DFT results

rhombohedral H6 Nd1 Rh1 (#166) by r2SCAN => average Bader charge of Nd 2.05 e, average Bader charge of Rh 0.03 e, average Bader charge of H -0.35 e
tetragonal Au1 Cu1 Hf1 (#107) by r2SCAN => average Bader charge of Hf 1.64 e, average Bader charge of Cu -0.41 e, average Bader charge of Au -1.23 e
K3Er3SnS8 (R-3m) by r2SCAN+rVV10 => average Bader charge of K 0.82 e, average Bader charge of Er 1.98 e, average Bader charge of Sn 1.70 e, average Bader charge of S -1.26 e
monoclinic Ce5 N6 Nd1 (#12) by r2SCAN => average Bader charge of Ce 1.78 e, average Bader charge of Nd 1.72 e, average Bader charge of N -1.77 e
tetragonal Al1 Cu1 O6 Te1 (#102) by r2SCAN => average Bader charge of Cu 1.55 e, average Bader charge of Al 2.60 e, average Bader charge of Te 3.49 e, average Bader charge of O -1.27 e
monoclinic Al2 Cd1 O6 Si1 (#15) by r2SCAN => average Bader charge of Cd 1.39 e, average Bader charge of Al 2.59 e, average Bader charge of Si 3.32 e, average Bader charge of O -1.65 e
K2H2Po (C2/c) by r2SCAN+rVV10 => average Bader charge of K 0.77 e, average Bader charge of H -0.04 e, average Bader charge of Po -1.47 e
trigonal Ga3 Ge6 Ni13 (#152) by r2SCAN => average Bader charge of Ni -0.15 e, average Bader charge of Ga 0.39 e, average Bader charge of Ge 0.13 e
orthorhombic Cu1 Ge6 Tb2 (#38) by r2SCAN => average Bader charge of Tb 1.52 e, average Bader charge of Cu -0.38 e, average Bader charge of Ge -0.44 e
Mg5VO6 (C2/m) by r2SCAN+U => average Bader charge of Mg 1.75 e, average Bader charge of V 1.44 e, average Bader charge of O -1.69 e
Sc3Ir2Cu (P4/mmm) by r2SCAN => average Bader charge of Sc 1.60 e, average Bader charge of Ir -1.77 e, average Bader charge of Cu -1.24 e
tetragonal Bi2 N1 Y4 (#139) by r2SCAN+rVV10 => average Bader charge of Y 1.51 e, average Bader charge of Bi -2.01 e, average Bader charge of N -2.03 e
Pt2InAl (P63/mmc) by r2SCAN => average Bader charge of Pt -1.50 e, average Bader charge of In 0.92 e, average Bader charge of Al 2.08 e
Rb2GeOSeS (C2/m) by r2SCAN+rVV10 => average Bader charge of Rb 0.83 e, average Bader charge of Ge 1.73 e, average Bader charge of O -1.30 e, average Bader charge of Se -0.99 e, average Bader charge of S -1.08 e
monoclinic In4 La5 (#12) by r2SCAN => average Bader charge of La 1.18 e, average Bader charge of In -1.47 e
La6Ge2RuS14 (P3) by r2SCAN => average Bader charge of La 1.94 e, average Bader charge of Ge 1.44 e, average Bader charge of Ru 0.60 e, average Bader charge of S -1.08 e
tetragonal Ge3 La2 O2 Y4 (#139) by r2SCAN => average Bader charge of La 1.44 e, average Bader charge of Y 1.68 e, average Bader charge of Ge -2.19 e, average Bader charge of O -1.50 e
monoclinic Mg1 Se7 Y4 (#8) by r2SCAN+rVV10 => average Bader charge of Y 1.97 e, average Bader charge of Mg 1.69 e, average Bader charge of Se -1.36 e
orthorhombic Gd1 Pt2 Si1 (#62) by r2SCAN => average Bader charge of Gd 1.69 e, average Bader charge of Pt -1.16 e, average Bader charge of Si 0.63 e
rhombohedral calcium hafnate (CaHfO3) (#167) by r2SCAN => average Bader charge of Ca 1.61 e, average Bader charge of Hf 2.69 e, average Bader charge of O -1.43 e
monoclinic Be1 H6 Li4 (#9) by r2SCAN => average Bader charge of Li 0.88 e, average Bader charge of Be 1.62 e, average Bader charge of H -0.86 e
orthorhombic Cu4 Sn4 Tb3 (#71) by r2SCAN => average Bader charge of Tb 1.51 e, average Bader charge of Cu -0.36 e, average Bader charge of Sn -0.78 e
tetragonal beryllium hypophosphite (Be(H2PO2)2) (#92) by r2SCAN+rVV10 => average Bader charge of Be 1.77 e, average Bader charge of H -0.56 e, average Bader charge of P 3.45 e, average Bader charge of O -1.61 e
orthorhombic Cu1 Ga4 Rh1 Y2 (#38) by r2SCAN => average Bader charge of Y 1.65 e, average Bader charge of Rh -1.30 e, average Bader charge of Cu -0.71 e, average Bader charge of Ga -0.33 e